Simulation summary

[DFT (LDA)] manganese carbodiimide (P-6m2): largest atomic spin magnetic moment = 4.593 μ_B